Formula  Space group  System  Method  Remark  Result
isolated Mo adatom on W(110) with 25% Zr in the top layer  -  -  RPBE  the same calculation in r2SCAN+rVV10 missed its lab check on metal adatoms; the added element's arrangement is assumed  adsorption energy from the free atom (negative if bound) -5.061 eV
orthorhombic RuTiGe  #46  r²SCAN meta-GGA geometry, axes labelled b, a, c from longest to shortest  r2SCAN with spin–orbit coupling + Boltzmann transport with a constant mean free path  the same calculation in r2SCAN missed its lab check; so anisotropic that a polycrystal's value can lie far from the mean  ordinary weak-field Hall coefficient at 295 K (negative if electron-like) (field along a) -3.05 ×10⁻¹⁰ m³/C; ordinary weak-field Hall coefficient at 295 K (negative if electron-like) (field along b) 10.4 ×10⁻¹⁰ m³/C; ordinary weak-field Hall coefficient at 295 K (negative if electron-like) (field along c) -12.4 ×10⁻¹⁰ m³/C; ordinary weak-field Hall coefficient at 295 K (negative if electron-like) (averaged over directions) -1.69 ×10⁻¹⁰ m³/C
cubic AlSb  #216  shifted (110) APB, after in-plane rigid-body translation from the ideal structure, repeat period 31 Å  r2SCAN  not checked against measurements  calculated band gap narrowing 0.306 eV; valence band edge relative to the perfect crystal's 0.190 eV; conduction band edge relative to the perfect crystal's -0.116 eV
Si(001)–SiO2 interface model 2  -  O atom (bonded to 2 Si at 1.61 to 1.62 Å with an angle of 170°; 2.3 Å from the defect's centre; 2.1 Å into the amorphous SiO2 from the interface) at an O vacancy (charge 0; 0.2 Å into the amorphous SiO2 from the interface) in a stack  r2SCAN ΔSCF on HSE06 geometries  atoms' shifts narrowly missed their lab check; one small model of the interface  core-level O 1s binding-energy shift (relative to the same atom without the defect) -0.27 eV
a-In-Zn-O (cation ratio In:Zn = 2:1)  -  In atom (bonded to 6 O at 2.12 to 2.24 Å), defect-free, melt-quenched sample 1  HSE06 on r2SCAN geometries  such values missed their lab check, which had only other elements; a learned potential made the glass  quadrupole coupling C_Q of ¹¹⁵In -116 MHz
dissociative electron capture by gaseous B(SH)2 to form the B(SH)⁻ anion and neutral SH  -  -  B2GP-PLYP-D3(BJ)//ωB97X-D3(BJ)  not checked against measurements  thermochemical threshold energy at 0 K 3.05 eV
lanthanum-doped Hf0.5Zr0.5O2 in the polar Pca2_1 phase, La on 6.25% of cation sites with compensating V_O on 1.56% of O sites  -  (001) epitaxial film, biaxial strain of +2%, alloy modelled by one Hf15Zr15La2O63 SQS, spatially uniform switching via a tetragonal structure  r2SCAN+rVV10  the tetragonal structure is no minimum here, so the path may pass by others  mean travel of the anions relative to the cations 0.471 Å; effective charge of an anion over its travel -1.87 e
methylated amorphous SiO2 (a model of SiOCH), with 2.8 Si-CH3 and 1.4 OH per nm²  -  reaction C3H9Si* + H2 → C3H10Si + H* at a full inhibitor layer of hexamethyldisilazane (bound by SiMe3(NHSiMe3) + H* → SiC3H9* + SiC3H11N; 0.7 per nm²), 1.45 nm² cell, gas at 10 Pa  transition-state theory on r2SCAN+rVV10  this method missed its lab check on layers' densities and losses; one patch of a glass that a learned potential made; the slab may have a lower form  Arrhenius activation energy of the reaction from the adsorbed state (250 °C) 2.59 eV; log10 of the prefactor of the reaction from the adsorbed state in s⁻¹ (250 °C) 10.5; log10 of the rate constant of the reaction from the adsorbed state in s⁻¹ (250 °C) -14.4; log10 of the reverse rate constant in s⁻¹ (250 °C) -2.9; Arrhenius activation energy of desorption of the gaseous product (250 °C) 0.35 eV; log10 of the prefactor of desorption of the gaseous product in s⁻¹ (250 °C) 15.7